With r2SCAN meta-GGA, we obtain for the neutral point defect Sb_i in CuPt-ordered InGaSb2 (28-site supercell) a maximum displacement of a host atom from its unrelaxed position of 1.518 angstrom. With r2SCAN meta-GGA, we obtain for the neutral point defect Cd_i in CdPd3O4 [Pm-3n] (32-site supercell) a maximum displacement of a host atom from its unrelaxed position of 1.959 angstrom. Calculations on the neutral point defect B_i in ZrTa2C3 [Immm] (30-site supercell) with r2SCAN meta-GGA yield a maximum displacement of a host atom from its unrelaxed position of 0.451 angstrom. With DFT (PBEsol), we obtain for the neutral point defect Rb_i in RbCl2 [I4/mmm] (30-site supercell) a maximum displacement of a host atom from its unrelaxed position of 0.399 angstrom. Calculations on the neutral point defect Ga_i in Sr4RuGaO8 [Cmmm] (28-site supercell) with DFT (PBEsol) (remark: not the ground state) yield a maximum displacement of a host atom from its unrelaxed position of 0.406 angstrom. With DFT (PBEsol), we obtain for a neutral O vacancy (site 1 of 5) in AgBiW2O8 [C2/m] (24-atom cell) a maximum displacement of a host atom from its unrelaxed position of 1.354 angstrom. With HSE06 hybrid DFT, we obtain for a neutral He interstitial in SnGa2O4 [Ama2] (42-atom cell) a maximum displacement of a host atom from its unrelaxed position of 0.146 angstrom. With r2SCAN meta-GGA, we obtain for the neutral point defect Kr_i in BaAgBi [P-6m2] (24-site supercell) a maximum displacement of a host atom from its unrelaxed position of 0.586 angstrom.